Computed values

compound; case; functional; remark; result
SiF₃I_ads → SiF₂I_ads + F_ads on silicon-terminated TaSi₂(101̄2); -; optB88-vdW//rev-vdW-DF2; not checked against measurements; reaction energy E_rxn, non-interacting separate adsorbates -0.55 eV
reaction Ir(EtCp)(cod)* + O* → Ir(cod)* + cyclo[C(CH2CH3)(O)CHCHCHCH]* on Ir(111); cod: 1,5-cyclooctadiene; optB88-vdW//rev-vdW-DF2; this method puts whole depositions too far uphill; reaction energy E_rxn, non-interacting separate adsorbates -2.31 eV
clean (0001) facet of Co; "reaction Ru(tmm)(CO)3 → Ru(tmm)(CO)2* + CO* (Ru(tmm)(CO)3 = tricarbonyl(trimethylenemethane)ruthenium) at a full inhibitor layer of (dimethylamino)trimethylsilane (bound by SiMe3(NMe2) → SiC5H14N* + ½ H2; 2.0 per nm²), less one molecule per cell,, simulation cell cross-section 1.47 nm²"; rev-vdW-DF2//r2SCAN+rVV10; not checked against measurements; reaction energy from the separated reactants to the adsorbed products -3.21 eV
bare Ru(0001); "reaction Ta(NMe2)5 → C10H29N5Ta* + H* (by C-H scission; Ta(NMe2)5 = pentakis(dimethylamido)tantalum), 1.01 nm² cell"; RPBE//r2SCAN+rVV10; not checked against measurements; ΔE, separated reactants → adsorbed products, annealed surface 1.76 eV
the reaction cyclo[C(CHCH2)CHCHCHCH]* → cyclo[C(CHCH)CHCHCHCH]* + H* on Ni(111); -; rev-vdW-DF2; not checked against measurements; reaction energy E_rxn, non-interacting separate adsorbates -0.01 eV
otherwise H-covered Si(001)-2×1; "reaction SiHCl(g) → SiHCl* (addition to dangling bonds; the Si atom bridges the two sites) at the two atoms of one dimer (bare Si and bare Si), 2.36 nm² cell"; r2SCAN+rVV10; not checked against measurements; reaction energy relative to the separated reactants -3.39 eV
β-Si3N4(0001) with 6.0 Si-H and 6.0 NH per nm²; reaction Si-H* + SiMe3(NMe2) → Si-SiMe3* + HNMe2 (SiMe3(NMe2) = (dimethylamino)trimethylsilane), 1.50 nm² cell; HSE06-D3(BJ)//r2SCAN+rVV10; not checked against measurements; "reaction energy from the separated reactants to the adsorbed products -0.18 eV; net reaction energy with reactants and products at infinite separation 0.31 eV; reaction energy for desorption of the gaseous product 0.49 eV"
surface reaction SiClOCH(CH₃)₂(ads) → SiOCH(CH₃)₂(ads) + Cl(ads) on C49-TiSi₂(021) with Si termination (lattice parameters a < c < b); -; RPBE//rev-vdW-DF2; not checked against measurements; reaction energy E_rxn, non-interacting separate adsorbates -0.51 eV